Calculated properties

* LaV2B6 (Immm): r2SCAN meta-GGA electrical resistivity due to phonon scattering at 300 K in the direction of highest conductivity, calculated with r²SCAN 15.39 micro-ohm cm, ratio of the largest to the smallest principal resistivity calculated with r2SCAN 1.53, phonon-limited electrical resistivity at 77 K from the Ziman formula 0.88 micro-ohm cm, temperature coefficient of the phonon-limited resistivity at 300 K in r2SCAN 0.522 % per K, Drude relaxation time at 300 K (r2SCAN) 15.0 fs, unscreened plasma frequency ω$_{p}$ from the r²SCAN functional 4.27 eV
* LiN$_{2}$ (R-3m, rhombohedral): r2SCAN meta-GGA electrical resistivity due to phonon scattering at 300 K in the direction of highest conductivity, calculated with r²SCAN 20.47 micro-ohm cm, ratio of the largest to the smallest principal resistivity calculated with r2SCAN 11.55, ρ$_{ph}$(77 K) from Ziman's formula with r2SCAN 2.45 micro-ohm cm, temperature coefficient of the phonon-limited resistivity at 300 K in r2SCAN 0.418 % per K, Drude relaxation time at 300 K (r2SCAN) 9.6 fs, unscreened plasma frequency ω$_{p}$ from the r²SCAN functional 4.17 eV
* NaY$_{6}$Bi$_{2}$MgTe$_{6}$ (P3m1, trigonal): r2SCAN meta-GGA electrical resistivity due to phonon scattering at 300 K in the direction of highest conductivity, calculated with r²SCAN 46.96 micro-ohm cm, ratio of the largest to the smallest principal resistivity calculated with r2SCAN 158.38, ρ$_{ph}$(77 K) from Ziman's formula with r2SCAN 13.98 micro-ohm cm, temperature coefficient of the phonon-limited resistivity at 300 K in r2SCAN 0.346 % per K, Drude relaxation time at 300 K (r2SCAN) 8.5 fs, unscreened plasma frequency ω$_{p}$ from the r²SCAN functional 2.86 eV
* Ti3BeB5 (Imma): r2SCAN meta-GGA electrical resistivity due to phonon scattering at 300 K in the direction of highest conductivity, calculated with r²SCAN 13.15 micro-ohm cm
* Sr$_{2}$Cu$_{3}$Zn$_{8}$Al$_{6}$ (R-3m, rhombohedral): r2SCAN meta-GGA electrical resistivity due to phonon scattering at 300 K in the direction of highest conductivity, calculated with r²SCAN 18.83 micro-ohm cm, ratio of the largest to the smallest principal resistivity calculated with r2SCAN 1.02, ρ$_{ph}$(77 K) from Ziman's formula with r2SCAN 2.76 micro-ohm cm, temperature coefficient of the phonon-limited resistivity at 300 K in r2SCAN 0.371 % per K, Drude relaxation time at 300 K (r2SCAN) 15.5 fs, unscreened plasma frequency ω$_{p}$ from the r²SCAN functional 4.08 eV
* Ta2Nb2V7Ge (R-3m): r2SCAN meta-GGA electrical resistivity due to phonon scattering at 300 K in the direction of highest conductivity, calculated with r²SCAN 127.45 micro-ohm cm
* Sc2PS (P4/mmm): r2SCAN meta-GGA electrical resistivity due to phonon scattering at 300 K in the direction of highest conductivity, calculated with r²SCAN 15.18 micro-ohm cm, ratio of the largest to the smallest principal resistivity calculated with r2SCAN 1.15, ρ$_{ph}$(77 K) from Ziman's formula with r2SCAN 1.60 micro-ohm cm, temperature coefficient of the phonon-limited resistivity at 300 K in r2SCAN 0.393 % per K, Drude relaxation time at 300 K (r2SCAN) 11.7 fs, unscreened plasma frequency ω$_{p}$ from the r²SCAN functional 5.00 eV
* Pd3PtHg4 (I4/mmm): r2SCAN meta-GGA electrical resistivity due to phonon scattering at 300 K in the direction of highest conductivity, calculated with r²SCAN 3.23 micro-ohm cm, ratio of the largest to the smallest principal resistivity calculated with r2SCAN 2.14, phonon-limited electrical resistivity at 77 K from the Ziman formula 1.08 micro-ohm cm, temperature coefficient of the phonon-limited resistivity at 300 K in r2SCAN 0.342 % per K, Drude relaxation time at 300 K (r2SCAN) 26.5 fs, unscreened plasma frequency ω$_{p}$ from the r²SCAN functional 6.07 eV